## silicon, substitutional Ge complexed with H in an interstitial position, charge 0, spin 1/2, about C3v symmetry, nucleus: Si with 4 Si at 2.35 to 2.36 Å, 5.75 Å from the atom with the most spin, mean of 3 alike
PBEsol on HSE06 geometries results
remark: this charge is never the stable one; probably depends on the cell's size
spin density integrated over the atom's Voronoi cell: 0.004 electrons